HgTh$_2$ [I4/mcm, No. 140]
functional: r²SCAN
Hg quadrupolar coupling magnitude: 191 MHz
highest nuclear quadrupole resonance frequency of mercury: 95.6 MHz

AuF$_4$Rb$_2$ [P4/mmm, No. 123], 197Au nuclear gamma resonance (NGR) spectrum
functional: r²SCAN
electric quadrupole splitting at the gold nucleus: 2.41 mm/s
principal component of the electric field gradient at the gold site: 22.7 ×10²¹ V/m²
η$_Q$(Au): 0.00

V2W3Al [C2/m]
functional: r²SCAN
distance to the convex hull: 100 meV per atom

palmierite-type barium orthovanadate, vanadium-site molybdenum (Mo$_{\mathrm{V}}$), at the defect's most favorable μ limit
functional: r²SCAN with HSE06 band edges
formation energy (E$_F$ = E$_g$/2): -1.13 eV

NiPd$_3$Zn [C2/m, No. 12]
functional: r²SCAN with spin–orbit coupling
m$_{orb}$(Ni) for M ∥ [−0.05 0 1]: 0.069 μB

Al$_3$Au$_2$Sc$_3$ [P$\bar{6}$2m, No. 189]
functional: r²SCAN
principal component of the electric field gradient at the gold site: 15.7 ×10²¹ V/m²
η$_Q$(Au): 0.00

Na2HgCdF8 [P-1]
functional: r²SCAN
Hg quadrupolar coupling magnitude: 96.5 MHz
highest nuclear quadrupole resonance frequency of mercury: 52.2 MHz

CaAl2O4 [P21/m]
functional: r²SCAN
m*$_{pol}$ (electron): 4.0 m₀

IrNiO$_4$ [Cmmm, No. 65], 193Ir nuclear gamma resonance (NGR) spectrum
functional: r²SCAN
electric quadrupole splitting at the iridium nucleus: 4.93 mm/s
principal component of the electric field gradient at the iridium site: 28.8 ×10²¹ V/m²
η$_Q$(Ir): 0.84

Cr2N [P2/c]
functional: r²SCAN with spin–orbit coupling
orbital moment μ$_L$ of Cr for b-axis magnetisation: -0.015 μB
m$_{orb}$(Cr) for M ∥ [1 0 −0.53]: -0.013 μB

orthorhombic calcium zirconium trioxide, zirconium-site niobium (Nb$_{\mathrm{Zr}}$)
functional: r²SCAN with HSE06 band edges
remark: further charges may be stable
zero-phonon line energy E$_{ZPL}$ for capture of a hole by the defect with charge 0: 4.61 eV
E$_{rel}$ (h⁺ capture at q = 0): 1.02 eV
average phonon energy for hole capture in charge state 0: 83 meV
vertical emission energy for radiative hole capture by the 0 state: 3.59 eV
photoluminescence linewidth at room temperature for recombination of a valence-band hole with the defect in charge state 0: 0.71 eV

Hf3Pd2Pt [P21/m]
functional: r²SCAN
principal component of the electric field gradient at the platinum site: 29.7 ×10²¹ V/m²
η$_Q$(Pt): 0.10

Na2Ba2UO2S4 [P-1], Nb on U's site, in the growth that favours it most
functional: r²SCAN with HSE06 band edges
remark: further charges may be stable
formation energy (E$_F$ = E$_g$/2): 1.05 eV

BrOPa [P2/m, No. 10]
functional: r²SCAN+rVV10
hole density-of-states effective mass: 13 m₀
hole effective density of states (Nv) at room temperature: 1.1e+21 per cm³
separation of the two highest valence bands in the VBM spin channel: 0.00 eV

AlO$_9$V$_3$ [C2/c, No. 15], interstitial hydrogen (H$_{\mathrm{i}}$)
functional: r²SCAN with HSE06 band edges
(0/-) level relative to the valence band maximum: 3.45 eV
(0/-) level's depth below the conduction band minimum: 0.45 eV

cubic zirconium pyrovanadate [Pa$\bar{3}$, No. 205], p-type carriers
functional: r²SCAN with spin–orbit coupling
remark: The holes are so heavy that they may hop rather than move in bands, which the calculation assumes
highest power factor normalised by the relaxation time at room temperature: 15 ×10¹⁰ W/(m K² s)

B$_2$IrRhY [I$\bar{4}$m2, No. 119]
functional: r²SCAN
Ir quadrupolar coupling magnitude: 404 MHz
highest nuclear quadrupole resonance frequency of iridium: 202 MHz

Sr2ScGaS5 [Cmc21]
functional: r²SCAN
polaronic hole mass: 2.6 m₀

Mg$_{12}$Sr$_2$Zn$_7$ [P$\bar{6}$, No. 174], neutral missing strontium atom (v$_{\mathrm{Sr}}$), 1a position, fractional coordinates 0, 0, 0, strontium-rich environment
functional: r²SCAN
remark: ends as another defect, in which one Mg atom has moved into the empty site
formation energy: 1.98 eV

Ca$_2$MoO$_5$ [C2, No. 5]
functional: r²SCAN
r.m.s. amplitude of vibration of calcium parallel to the a axis at 298 K: 0.091 Å
Ca rms displacement from equilibrium along b, ⟨u_b²⟩^(1/2), at 298 K: 0.094 Å
root mean square atomic displacement (Ca, ∥ c, 298 K): 0.081 Å
r.m.s. amplitude of vibration of molybdenum parallel to the a axis at 298 K: 0.072 Å
Mo rms displacement from equilibrium along b, ⟨u_b²⟩^(1/2), at 298 K: 0.089 Å
root mean square atomic displacement (Mo, ∥ c, 298 K): 0.071 Å

As$_2$O$_6$Sr [P$\bar{3}$1m, No. 162], oxygen-site chlorine (Cl$_{\mathrm{O}}$)
functional: r²SCAN with HSE06 band edges
remark: further charges may be stable
photoluminescence linewidth at room temperature for recombination of a valence-band hole with the defect in charge state -1: 0.76 eV

Zr2IrAl3 [P63/mmc]
functional: r²SCAN
Ir quadrupolar coupling magnitude: 165 MHz
highest nuclear quadrupole resonance frequency of iridium: 82.5 MHz

Sc6Fe2Te [Immm]
functional: r²SCAN with spin–orbit coupling
MAE density: 0.022 MJ/m³
magnetocrystalline energy: 0.013 meV per magnetic atom

BiLuO$_3$ [Pnma, No. 62], bismuth-on-lutetium antisite (Bi$_{\mathrm{Lu}}$), at the defect's most favorable μ limit
functional: r²SCAN with HSE06 band edges
remark: further charges may be stable
formation energy (E$_F$ = E$_g$/2): 0.42 eV

B$_2$Ir$_2$Sc [I4/mmm, No. 139]
functional: r²SCAN
Ir quadrupolar coupling magnitude: 511 MHz
highest nuclear quadrupole resonance frequency of iridium: 255 MHz
principal component of the electric field gradient at the boron site: -0.10 ×10²¹ V/m²
B quadrupolar coupling magnitude: 0.102 MHz
highest nuclear quadrupole resonance frequency of boron: 0.051 MHz

rutile tin(IV) oxide, tin-site niobium (Nb$_{\mathrm{Sn}}$)
functional: r²SCAN with HSE06 band edges
remark: further charges may be stable
(+/0) level's depth below the conduction band minimum: 0.04 eV

Cu$_5$MnPd$_2$ [Pbam, No. 55]
functional: r²SCAN with spin–orbit coupling
MAE density: 0.0014 MJ/m³
magnetocrystalline energy: 0.0009 meV per magnetic atom

P$_5$Sb [Cm, No. 8]
functional: r²SCAN+rVV10
one-dimensional r.m.s. amplitude of vibration of antimony atoms at 298 K: 0.137 Å
one-dimensional r.m.s. amplitude of vibration of phosphorus atoms at 298 K: 0.123 Å

glassy Ge$_{33.33}$O$_{66.67}$, oxygen-site carbon (C$_{\mathrm{O}}$), avg. over sites
functional: HSE06
remark: this method missed its lab check; a learned potential made the glass; only 2 of 6 sites gave a value
vertical charge transition level above the VBM, charge +2 to +1: 4.26 eV
+2 → +1 charge transition level below the conduction band bottom, atoms fixed in the relaxed structure of charge state +2: 1.02 eV
vertical charge transition level above the VBM, charge 0 to +1: 2.58 eV
0 → +1 charge transition level below the conduction band bottom, atoms fixed in the relaxed structure of charge state 0: 2.57 eV

AlCuOTe [P4/nmm, No. 129]
functional: r²SCAN
electronic density of states at the Fermi level N(E$_F$): 0.23 per eV per atom

Zr2IrSi [Amm2], 193Ir Mössbauer spectrum
functional: r²SCAN
electric quadrupole splitting at the iridium nucleus: 3.28 mm/s
principal component of the electric field gradient at the iridium site: 20.5 ×10²¹ V/m²
η$_Q$(Ir): 0.50

AuCl$_2$Rb [R$\bar{3}$m, No. 166]
functional: r²SCAN+rVV10
Au quadrupolar coupling magnitude: 525 MHz
highest nuclear quadrupole resonance frequency of gold: 263 MHz